Computed values

PBEsol predicts that Pd5Mg3Li5Ge5 [R3m] has a magnetization M of 0.0 Bohr magnetons per atom. r2SCAN+rVV10 gives UB2O6 [C2/c] a magnetization M of 0.0 Bohr magnetons per atom. r2SCAN+D4 predicts that BiBr3 [Pnnm] has a magnetization M of 0.0 Bohr magnetons per atom. rev-vdW-DF2 gives SrBe2Br6 [C2/m] a magnetization M of 0.0 Bohr magnetons per atom.